DFT results

Co1 Ni9 Pt2 (#123); PBEsol; V/N: 11.2 Å³/atom
Ge5 Mo1 Rh4 (#123); r2SCAN; V/N: 14.3 Å³/atom